As2 Cu6 Sr1 (No. 123) by r²SCAN -> nearest neighbours (Cu–As) 2.41 Å, nearest neighbours (Cu–Cu) 2.49 Å, nearest neighbours (Sr–As) 3.31 Å
Ca1 Cd1 Cl6 Cs2 (No. 225) by r2SCAN+rVV10 -> nearest neighbours (Cd–Cl) 2.61 Å, nearest neighbours (Ca–Cl) 2.68 Å, nearest neighbours (Cs–Cl) 3.74 Å
Ga2(TeO3)3·3H2O (R3c) by r²SCAN -> nearest neighbours (H–O) 0.98 Å, nearest neighbours (Te–O) 1.88 Å, nearest neighbours (Ga–O) 1.92 Å
Ac1 Mn2 O6 Tl1 (No. 44) by r2SCAN+U -> nearest neighbours (Mn–O) 1.96 Å, nearest neighbours (Tl–O) 2.31 Å, nearest neighbours (Ac–O) 2.47 Å
Rh1 Sr2 Zn1 (No. 38) by r²SCAN -> nearest neighbours (Rh–Zn) 2.49 Å, nearest neighbours (Sr–Rh) 3.13 Å, nearest neighbours (Sr–Zn) 3.18 Å
Cs1 Ho1 Te3 Zn1 (No. 63) by r2SCAN+rVV10 -> nearest neighbours (Zn–Te) 2.63 Å, nearest neighbours (Ho–Te) 3.05 Å, nearest neighbours (Cs–Te) 3.81 Å
Mn2 Pt9 Sb1 (No. 123) by r²SCAN -> nearest neighbours (Mn–Pt) 2.75 Å, nearest neighbours (Pt–Pt) 2.76 Å, nearest neighbours (Pt–Sb) 2.79 Å
Co3 Ni1 Ti6 (No. 11) by r²SCAN -> nearest neighbours (Ti–Co) 2.26 Å, nearest neighbours (Ti–Ni) 2.33 Å